Calculated properties

Task: estimate the DFT-r2SCAN result for the tetragonal FeCo₂Ni₂(110) surface (No. 107) (5.2-Å-thick slab).
Answer: magnetic moment 1.67 μB/atom

Q: What does DFT-r2SCAN give for the rhombohedral La₂FePdO₆(112̄0) surface (No. 148) (5.6-Å-thick slab) (remark: not the ground state)?
A: The magnetic moment is 0.40 μB/atom.

Q: What does DFT-PBEsol give for the (11-20) surface of Ir2RhCo3 (P3m1) (6.6 Å film)?
A: The magnetic moment is 0.92 μB/atom.

Q: What does DFT-r2SCAN give for the (010) surface of Co7Ga3 (C2/m) (4.0 Å film)?
A: The magnetic moment is 1.25 μB/atom.

Q: What does r2SCAN+rVV10 give for the (11-20) surface of dhcp FeH (P63/mmc) (6.5 Å film)?
A: The magnetic moment is 1.33 μB/atom.

Task: estimate the DFT (LDA) result for the tetragonal FeIn₂S₄(101) surface (No. 121) (9.9-Å-thick slab).
Answer: magnetic moment 0.57 μB/atom

Q: What does HSEsol give for the monoclinic In₂MnNiO₆(010) surface (No. 14) (10.6-Å-thick slab)?
A: The magnetic moment is 0.50 μB/atom.

Q: What does DFT-HSE06 give for the (100) surface of V2AgO6 (P-1) (13.8 Å film)?
A: The magnetic moment is 0.11 μB/atom.